Simulation summary

According to PBE0-D3(BJ)//ωB97X-D3(BJ), the dissociative (e,2e) reaction of gas-phase InH(NH3) leading to neutral In(NH3) and the H⁺ ion (remark: not checked against measurements) has a reaction threshold energy from thermochemistry at 0 K of 16.09 eV. According to r2SCAN+rVV10, the reaction SiMe2(C2H4CF3)(NMe2) → C7H15F3NSi* + H* (by C-H scission; SiMe2(C2H4CF3)(NMe2) = (dimethylamino)dimethyl(3,3,3-trifluoropropyl)silane) on bare Mo(110) (1.12 nm² cell) (remark: this method missed its lab check on barriers) has an activation barrier from the adsorbed state of 0.45 eV and a transition-state level, with the zero of energy at the separated reactants of -1.03 eV. At the CCSD(T)//PBE0-D3(BJ) level, the gas-phase reaction Al(N(CH3)2)2(EtCp) → Al(cyclo[C(CH2CH2)CHCHCHCH])(N(CH3)2) + HN(CH3)2 (remark: the same calculation in ωB97M-V missed its lab check on main-group barriers; a bond opens before this saddle, over an unknown barrier) shows an activation enthalpy at 298 K (one step) of 161.1 kJ mol⁻¹. According to B3LYP-D4/C-PCM, the third transition state in the aqueous cleavage of the Si-O bond of SiF3-OGe(OH)3 (a cluster model of SiGe's oxide) by acid hydrolysis with H3O⁺ (3 further explicit waters, etchant at 1 mol/L, associative path; at this point: H transfer) has an interatomic distance r(Si-O) for the bond to the departing group of 1.817 angstrom and a magnitude of the unstable-mode frequency of 309 cm⁻¹. At the HSE06 on r2SCAN geometries level, an O atom (bonded to 2 In and 2 Ga; 2.45 Å from the defect) at interstitial H (charge -1; as H on metal; nearest metals In at 1.8 Å, In at 1.8 Å, Ga at 2.7 Å, Ga at 3.1 Å and In at 3.2 Å) in InGaZnO4 (amorphous) (remark: such values missed their lab check; a learned potential made the glass; usually not the lowest form at this charge) shows a ¹⁷O NMR quadrupolar coupling parameter C_Q of 1.89 MHz. At the DFT (PBEsol) level, B hopping between interstitial positions in Si (path: the lowest for long-range travel, charge +1) shows an activation energy for migration of 1.21 eV. At the rev-vdW-DF2//r2SCAN+rVV10 level, the reaction [C6H6N]* + Ru(tmm)(CO)3 → [C6H6N]Ru(tmm)(CO)2* + CO (Ru(tmm)(CO)3 = tricarbonyl(trimethylenemethane)ruthenium) at a full inhibitor layer of aniline (bound by aniline + OH* → C6H6N* + H2O; 3.8 per nm²) on amorphous-like RuO2 layer on Ru(0001) with 3.8 surface OH per nm² (modelling Ru's native oxide) (simulation cell cross-section 1.57 nm²) (remark: not checked against measurements; from a constrained structure, not a true saddle; its electronic state is in doubt; one patch of a glass that a learned potential made) shows a transition-state level, with the zero of energy at the separated reactants of 3.29 eV and an activation barrier from the adsorbed state of 3.69 eV. According to DFT-LDA, wurtzite GaN co-doped with Zn (16.7% of cation sites) and Ti (16.7% of cation sites) ((0001) film, -2% biaxial strain, one Ga32Zn8Ti8N48 SQS, single-domain) (remark: not checked against measurements) has a second-order elastic constant C11 of 339 GPa, a second-order elastic constant C12 of 166 GPa, a second-order elastic constant C13 of 130 GPa, a second-order elastic constant C33 of 372 GPa and a second-order elastic constant C44 of 72 GPa. According to CCSD(T)//PBE0-D3(BJ), the gas-phase reaction ZrEt4 + H2O → ZrEt3(OH) + C2H6 (remark: not checked against measurements; the reactants first form a complex; the barrier from the reactants' complex may be much higher) has a Δ‡H (one step, 298 K, from separated reactants) of -23.9 kJ mol⁻¹. At the r2SCAN meta-GGA level, an O atom (bonded to 1 Ti at 1.87 Å and 2 Hf at 2.18 to 2.20 Å; 2.8 Å from the defect's centre; 2.1 Å into the amorphous HfO2 from the electrode's outer plane) at Cl on N's site (in the electrode's outer plane) in a stack of TiN(001)/amorphous HfO2/TiN(001) with an excess of 5.2 O atoms nm⁻² (remark: one small model of the interface; the stack has a lower, rebuilt form; includes a wider rearrangement of the stack; atoms move off their sites) shows a ground-state QTAIM charge of O of -1.26 e and a core-hole-induced increase in on-site electron occupation for bands within about 1 eV of E_F of 0.00. According to rev-vdW-DF2, free-standing 2H-MoTe2 monolayer with an C interstitial inside the layer (remark: not checked against measurements) has a binding energy of the free neutral atom to the sheet (positive if bound) of 5.31 eV. At the rev-vdW-DF2 level, an ordered monolayer of the phosphonic acid C6H6F9O3P (R-PO(OH)2 → RPO3H* + H*, R = 1H,1H,2H,2H-perfluorohexyl, H* on a surface anion) on pristine (-111) facet of monoclinic-phase HfO2 (coverage 2.29 molecules nm⁻², 1 per surface cell) (remark: this kind of calculation missed its lab check; such changes were mostly too negative; protons moved, so the layer isn't quite the equation's product) shows a coating-induced work function change Δφ from the vacuum level shift under flat-band conditions of -0.01 eV. At the r2SCAN + Landauer transport level, the Σ3 asymmetric tilt grain boundary in face-centred cubic aluminum that joins an (441) plane to an (225) plane about the [1-10] tilt axis (remark: this method missed its lab check) shows an ASR (area-specific resistance) of 0.241 fΩ m², a ⟨R⟩ for electrons impinging from the (441) grain of 23.7 %, a ⟨R⟩ for electrons impinging from the (225) grain of 26.8 % and a G/A (Landauer) of 1.047 ×10¹⁵ S/m². At the ωB97M-V//r2SCAN+rVV10 level, MoOF4 adsorbed on a full inhibitor layer of (dimethylamino)trimethylsilane (bound by SiMe3(NMe2) + H* → SiC3H9* + C2H7N; 2.8 per nm²), less one molecule per cell, on amorphous SiO2 with 4.1 OH per nm² (1.45 nm² cell) (remark: not checked against measurements; one patch of a glass that a learned potential made; the slab has a lower form) shows a molecular adsorption energy, E(surface + molecule) − E(surface) − E(molecule) of -0.82 eV. According to HSE06 on r2SCAN geometries, an O atom (bonded to 3 In; 3.83 Å from the defect) at interstitial H (charge -1; as a hydroxyl; nearest metals In at 2.5 Å, In at 2.7 Å, Zn at 2.7 Å, In at 2.8 Å and Ga at 3.0 Å) in In-Ga-Zn oxide (amorphous, 2:1:1 metal atomic ratio) (remark: such values missed their lab check; a learned potential made the glass; metals trap two of the electrons, and in HSE06 such forms are almost never as stable as charge +1; includes a lasting rearrangement of the glass) has a ¹⁷O NMR quadrupolar coupling parameter C_Q of 5.19 MHz. At the optB88-vdW//rev-vdW-DF2 level, the reaction SiCH3* + H* → CH4* + Si* on Si-terminated hexagonal MoSi2(10-11) (remark: not checked against measurements) shows a reaction energy with each species adsorbed separately of 0.38 eV.